When Mg6SO3Se2 [P1, #1] is calculated with HSE, the computed band gap is 2.72 eV.